r²SCANh gives SnTl2O3 (Pnma, #62) a magnetic moment per atom of 0.0 Bohr magnetons per atom.